Formula  Symmetry  Case  Theory  Remark  Calculated E$_g$^dir [eV]
P$_2$Pd$_3$S$_8$  No. 164  lattice parameters and atomic positions from r2SCAN+rVV10  CAM-B3LYP  -  5.68
GeP$_4$Rb$_4$Se$_{12}$  No. 29  -  HSE06+D3  -  2.22
orthorhombic AlO$_3$Sm  -  -  PBE0  4f levels left out  7.11
InNaO$_6$Te$_2$  No. 61  with r2SCAN cell and atomic positions  mTASK  -  4.56